First-principles data

* monoclinic SrYNi2Ge4 (No. 5): r²SCAN density of states within about 0.4 eV of the Fermi level 0.395 states/eV per atom
* rhombohedral Ba2Pd3In (No. 166), neutral N_i, 24-atom supercell: r²SCAN density of states within about 0.4 eV of the Fermi level 0.456 states/eV per atom
* orthorhombic Ca2Pt2Ge (No. 43), (100) facet, film 9.7 angstroms in thickness: HSE06 theoretical band gap 0.00 eV
* monoclinic Ge2PtS2Te2 (No. 12), sheet, 3-layer slab: LDA electron affinity 5.25 eV
* Au14AgAl (P4/mmm), neutral Au vacancy (site 4 of 5), 32-atom cell, from the pure elements: PBEsol defect formation energy 0.66 eV
* W5Mo4 (I4/mmm): WC density of states within about 0.4 eV of the Fermi level 0.556 states/eV per atom
* SiAs2, neutral Va_Si (site 1 of 2) in a sheet, 48-atom supercell: HSE06 electron affinity 4.56 eV
* ZrAgPdSn (F-43m): PBEsol (remark: doubtful) energy of mixing from ZrPd2Sn and ZrAg2Sn in the Fm-3m structure -26.62 meV/atom